DFT results

| Crystal | Symmetry | System | Theory | Remark | Highest zone-center phonon [cm-1] | experiment |
|---|---|---|---|---|---|---|
| CSi3 | P-4m2 | at 6 GPa | Tersoff (force field) | without LO-TO splitting | 922 | - |
| SrAlGe | No. 187 | - | PET-OMat-S (machine-learned potential) | without LO-TO splitting | 347 | - |
| zinc(II) fluoride | No. 225 | - | GGA-PBE | without LO-TO splitting | 342 | ZnF2 (rutile, P42/mnm): highest zone-centre phonon 522 cm⁻¹ (B2g Raman) |
| ZrSeTe | No. 186 | - | rev-vdW-DF2 | without LO-TO splitting | 239 | - |
| Mg4SeTe3 | P-4m2 | +1.5% biaxial strain in the (100) plane | GGA-PBEsol | without LO-TO splitting | 288 | - |
| HgAlW2O8 | C2/c | - | PET-MAD-S 1.6 (machine-learned potential) | without LO-TO splitting | 850 | - |
| Hg4SSeTe2 | No. 111 | - | Stillinger-Weber (force field) | without LO-TO splitting | 323 | - |
| Zn2SeTe | No. 160 | - | PBE+D4 | without LO-TO splitting | 213 | - |